Calculated properties

- pristine (1̄11) facet of m-HfO₂, Co atom (in C11H10Co2O5; bonded to 4 C and Co, and to O of the surface) of the adsorbed product of the step CCTBA → CO* + C11H10Co2O5* (CCTBA dissociates at its Co-C bond), coverage 0.76 per nm²: PBEsol ΔSCF on r2SCAN+rVV10 geometries (remark: not checked against measurements; the product may have lower forms; less sure for a transition metal in a compound) core-level Co 2p3/2 binding-energy shift (relative to Co bonded to 5 C and Co in gaseous CCTBA) -0.95 eV
- solid Fe(C10H16NO2)(hmds) (C10H16NO2 has SMILES CC([O-])=CC(C)=NCC1CCCO1), molecular crystal, space group P21/c, 4 formula units per primitive cell: r2SCAN-D4//rev-vdW-DF2 (remark: the same calculation in rev-vdW-DF2 missed its lab check on differences between like compounds) ΔE_sub (static, no vibrations) 132.0 kJ/mol, ΔH_subl at 298 K (est., static energy less 2RT) 127.0 kJ/mol, static sublimation energy (D4 dispersion term only) 85.3 kJ/mol
- the reaction Si2Cl6* → 2 SiCl3* on Si-terminated CoSi2(111) precovered with 3.4 acac per nm², 1.49 nm² cell, acac: acetylacetonate: harmonic transition-state theory on RPBE//rev-vdW-DF2 (remark: the surface itself rearranges; the layer rearranges into a lower form than its reference; the layer has a lower arrangement that the search missed; counts from the reactant's rearranged layer; the top may be too high, as its layer is in a higher form than the reactant's; the barrier may be too low, as DFT didn't follow the whole path; may be too fast, as any rise to the separated fragments isn't counted; the reactant is unbound in this method, so this means little) log10 k_fwd (s⁻¹) at 200 °C -4.2, log10 k_fwd (s⁻¹) at 300 °C -1.0, log10 k_fwd (s⁻¹) at 400 °C 1.2
- H in place of one Ta atom 4.2 Å below the Si-terminated TaSi2(10-12) surface, H sits at the side of the vacancy, whose formation is included: BEEF-vdW on rescaled rev-vdW-DF2 geometries (remark: the same calculation in rev-vdW-DF2 missed its lab check on pure metals) substitution energy of H for Ta, H from gaseous ½ H₂, Ta returned to solid Ta 4.28 eV
- slab model of the orthorhombic Pca21 ZrO₂ (111) surface (free-standing, 2 cation layers), polar axis c, with 4 × (O replaced by 2 F) on each face per 46 Å² cell, faces named by its polarization as cut: HSE06 on r2SCAN+rVV10 geometries (remark: not checked against measurements; the film left that phase as it relaxed, and what it became depends on the search; the phase may yet survive in DFT) vacuum level (VL) offset of the +P face with respect to the −P face -0.13 eV
- HfOsP (P-62m): r2SCAN (remark: not checked against measurements; the lattice has imaginary phonons at 295 K in one or more functionals) G/A (ballistic) across (0001) 0.714 ×10¹⁵ S/m², G/A (ballistic) across (101̄0) 0.297 ×10¹⁵ S/m², G/A (ballistic) across (112̄0) 0.295 ×10¹⁵ S/m², G/A (ballistic) across (101̄1) 0.617 ×10¹⁵ S/m², ⟨G/A⟩ in the ballistic limit, averaged over all plane normals 0.471 ×10¹⁵ S/m²
- amorphous-phase Al₃O₃N, reaction Al-N + H2 → Al-H + H-N of one molecule with one Al-N bond, at one 1.92 Å bond picked for a low transition state, with the attacked Al bonded to 1 O and 3 N, and the leaving N to 4 Al at angles of 101°, 106° and 133° to the bond: r2SCAN on r2SCAN+rVV10 geometries (remark: the same calculation in r2SCAN+rVV10 missed its lab check on reaction energies; a learned potential made the glass; other bonds change too; the search is unsure in glasses with a metal) reaction energy relative to the gas-phase molecule and the pristine glass (negative = exothermic) 0.59 eV
- 4H-carborundum (P6₃mc), defect pair of B incorporated on the Si sublattice and Cl incorporated on the C sublattice, 4H polytype, charge -1, spin 1/2, on the hexagonal site of C and the quasi-cubic site of Si, about C1 symmetry, nucleus: C with 4 Si at 1.83 to 1.89 Å, 1.83 Å from the atom with the most spin: r2SCAN on HSE06 geometries integrated spin magnetization in the atom's Voronoi volume 0.031 electrons
- CH₃Cl_ads → CH₃_ads + Cl_ads on silicon-terminated Mo₅Si₃(110): harmonic transition-state theory on r2SCAN+rVV10//rev-vdW-DF2 (remark: the same calculation in rev-vdW-DF2 missed its lab check on barriers) log10 k_fwd (s⁻¹) at 200 °C 11.1, log10 k_fwd (s⁻¹) at 300 °C 11.6, log10 k_fwd (s⁻¹) at 400 °C 12.0, 300 °C reverse rate constant per site at unit coverages, log10(k/s⁻¹) -5.6, log10 of the reactive sticking coefficient at 300 °C -0.2
- pristine amorphous Al₂O₃ surface, reaction AlCl3(TMEDA)* + 3 H* (on O) → Al vacancy holding 3 H + AlCl3(TMEDA)(g) (TMEDA = tetramethylethylenediamine) at a top Al atom (originally bonded to 3 O), 1.11 nm² cell: RPBE//r2SCAN+rVV10 (remark: not checked against measurements; a state may be metastable; crowded by its periodic images; one patch of a glass that a learned potential made) etch product desorption energy 0.07 eV
- gaseous Ni(dmamp)2, name: bis(1-dimethylamino-2-methyl-2-propoxo)nickel: G0W0@ωB97X-D3(BJ)//ωB97X-D3(BJ) (remark: not checked against measurements) IE of occupied level 13, numbered from the top with degenerate levels merged 12.3 eV, IE of occupied level 14, numbered from the top with degenerate levels merged 12.6 eV, IE of occupied level 15, numbered from the top with degenerate levels merged 13.3 eV, IE of occupied level 16, numbered from the top with degenerate levels merged 13.9 eV, IE of occupied level 17, numbered from the top with degenerate levels merged 14.3 eV, IE of occupied level 18, numbered from the top with degenerate levels merged 14.7 eV
- Y–O bond cleavage in Y(OH)₂(H₂O)-OY(OH)₂(H₂O) (a cluster model of Y₂O₃) by HF₂⁻ in aqueous solution, 3 further explicit waters, etchant at 1 mol/L, a path on which the metal first binds the new group: ωB97M-V/SMD//B3LYP-D4 (remark: this method missed its lab check; the metal has fewer neighbors than in many solids, so may react far more easily than its film; the metal may hold too few waters; ωB97M-V's barriers on metals are below measured ones; forms with a further bridge, which can be much lower, were left out) effective activation Gibbs energy at 25 °C (maximum rise above the lowest preceding minimum, reactants included) 40.1 kJ/mol, log₁₀(k_TST/s⁻¹) per bond (25 °C, [etchant] = 1 M) 5.8
- shorted FeCAP made of (111)-oriented Pca21 Hf₀.₅Zr₀.₅O₂ and Re(0001) electrodes, 6 cation planes thick, ordered alloy, hcp Re strained to fit the film, abrupt single-domain model, polarization counted from cubic fluorite: r2SCAN+rVV10 (remark: not checked against measurements) principal strain ε_min of the electrode constrained to the film lattice (negative if compressive) -2.1 %, maximum principal strain of the electrode matched to the film (tensile positive) 0.5 %
- clean Ru(0001) surface, band of the Si-H stretch of SiH bonded to three Ru (one mode per cell) at the reacting site after the step SiH3* → SiH2* + H* (earlier: SiH4 dissociates at its bond to H), 1.0 nm² cell: r2SCAN+rVV10 (remark: not checked against measurements; other bonds also changed, which the equation doesn't show; the product may have lower forms) I_IR per cell (E ⊥ surface) 40 km/mol
- hydroxylated anatase TiO₂(001) surface (4.7 terminal OH/nm²), surface Ti atom (bonded to 5 O, and to O of the adsorbate; 1.6 Å below the adsorbate-free surface's top heavy atom) beside intact adsorbed O3, coverage 0.78 per nm²: r2SCAN ΔSCF on r2SCAN+rVV10 geometries (remark: the real surface's full reconstruction is left out; its calibration, in a metal, may not carry over; less sure for a transition metal in a compound) binding energy E_b of the titanium 2p3/2 level with respect to the vacuum level of the surface without adsorbates (calibrated to one measured line) 463.47 eV
- orthorhombic silicon carbodiimide nitride (Aea2), Cu incorporated on the Si sublattice: r2SCAN Bader charge of the Cu atom in charge state +2 0.92 e, Bader charge of the Cu atom in charge state +1 0.73 e, Bader charge of the Cu atom in charge state 0 1.21 e, Bader charge of the Cu atom in charge state -1 1.18 e, Bader charge of the Cu atom in charge state -2 1.07 e, Bader charge of the Cu atom in charge state -3 0.71 e